First-principles data

Q: What does PBEsol give for neutral V_C in TiFe3C (Pm-3m, cubic) (35-site supercell)?
A: The electronic DOS in a window of about ±0.4 eV centered on the Fermi energy is 0.925 states/eV per atom.

Task: estimate the PET-MAD-S 1.6 (machine-learned potential) result for MoIr4Rh2Ga (P4/mmm, tetragonal).
Answer: modulus of rigidity (Hill average) 149.2 GPa, E_VRH 378.4 GPa, C11 513.4 GPa, C12 96.17 GPa, C13 195.9 GPa and C33 443.3 GPa

Q: What does PET-OMat-S (machine-learned potential) give for neutral V_Ta in LiTaIrAl (F-43m, cubic) (supercell size: 32 atoms, reference: pure elements)?
A: The E_f is 2.02 eV.

Q: What does PET-MAD-S 1.6 (machine-learned potential) give for a neutral Cu interstitial in TaW3S7Se (Pm) (24-atom cell, from the pure elements) (remark: doubtful: it includes the strain energy of another functional's geometry)?
A: The E_f is 0.21 eV.

Task: estimate the r2SCAN+D3(BJ) result for the (010) Ba6O5F surface (C2/m, monoclinic) (thickness t = 11.6 Å).
Answer: surface formation energy 1.02 J/m2

Task: estimate the PET-OMAD-S (machine-learned potential) result for TlCuTiSe3 (P21/m).
Answer: E_form -0.74 eV per atom

Task: estimate the HSE06 result for the (110) IrCoGa2 surface (P4/mmm, tetragonal) (thickness t = 4.2 Å).
Answer: WF 4.83 eV

Q: What does HSE06 give for scheelite-type BaMoO4 (I4_1/a, tetragonal)?
A: The cell length a is 5.622 Å, the lattice parameter c is 12.78 Å, the calculated density is 4.887 g/cm^3, the average nearest-neighbor distance is 1.928 Å and the Ba–neighbour distance averaged over the 8 closest atoms is 2.780 Å.
Measurements on it find a = 5.62, c = 12.82 Å (scheelite, X-ray diffraction) and a density of 4.975 g/cm³ (298 K).